- YTiRuSi2 in I-4m2, #119: r2SCAN avg. Bader vol. (Y) 15.1 Å³, avg. Bader vol. (Ti) 10.3 Å³, avg. Bader vol. (Ru) 21.3 Å³, avg. Bader vol. (Si) 19.5 Å³
- C16H13NO3S2 in P21, #4: r²SCAN+rVV10 avg. Bader vol. (C) 10.5 Å³, avg. Bader vol. (H) 6.1 Å³, avg. Bader vol. (O) 18.2 Å³, avg. Bader vol. (N) 14.1 Å³, avg. Bader vol. (S) 14.8 Å³
- LaAgGa3 in I4mm, #107: r2SCAN avg. Bader vol. (La) 23.3 Å³, avg. Bader vol. (Ag) 22.5 Å³, avg. Bader vol. (Ga) 19.2 Å³
- LaRuSn2 in P21/m, #11: r2SCAN avg. Bader vol. (La) 24.6 Å³, avg. Bader vol. (Ru) 22.3 Å³, avg. Bader vol. (Sn) 26.9 Å³
- ScMgPt4Ga2 in P4/mmm, #123: r2SCAN avg. Bader vol. (Sc) 9.2 Å³, avg. Bader vol. (Mg) 5.0 Å³, avg. Bader vol. (Pt) 21.5 Å³, avg. Bader vol. (Ga) 12.2 Å³
- Zr6PtZn5 in Immm: r2SCAN avg. Bader vol. (Zr) 16.2 Å³, avg. Bader vol. (Pt) 26.7 Å³, avg. Bader vol. (Zn) 19.5 Å³
- Na3Li3HgBr8 in R-3m, #166: r²SCAN+rVV10 avg. Bader vol. (Na) 9.3 Å³, avg. Bader vol. (Li) 4.0 Å³, avg. Bader vol. (Hg) 20.8 Å³, avg. Bader vol. (Br) 38.1 Å³
- W2CuP3 in C2/m, #12: r2SCAN avg. Bader vol. (W) 13.9 Å³, avg. Bader vol. (Cu) 10.2 Å³, avg. Bader vol. (P) 16.2 Å³